Simulation summary

Within transition-state theory on HSE06-D3(BJ)//r2SCAN+rVV10 with a ωB97M-V cluster correction, the reaction SiH3Cl(g) → SiH2Cl* + H* (dissociative adsorption) at the two atoms of one dimer (bare Si and bare Si) on otherwise Cl-passivated Si(001)-(2 × 1) surface (A_cell = 2.36 nm²) (remark: r2SCAN+rVV10 missed its lab check on barriers) is found to have a log10 surface reaction rate constant (s⁻¹, from the adsorbed state, 800 °C) of 11.3 and a log10 surface reaction rate constant (s⁻¹, from the adsorbed state, 1000 °C) of 11.5.
The reaction O-H* + SiPh(OMe)3 → O-SiPh(OMe)2* + MeOH (first ligand exchange) on α-cristobalite SiO2(101) with 4.9 single silanols per nm² (1.63 nm² cell) was studied in transition-state theory on HSE06-D3(BJ)//r2SCAN+rVV10 (remark: r2SCAN+rVV10 missed its lab check on barriers; a higher saddle may lie on the way), where its log10 k_ads→TS (k in s⁻¹) at 100 °C equals -3.2, its log10 k_ads→TS (k in s⁻¹) at 200 °C equals 0.0, its log10 k_ads→TS (k in s⁻¹) at 300 °C equals 2.0 and its log10 k_ads→TS (k in s⁻¹) at 400 °C equals 3.4.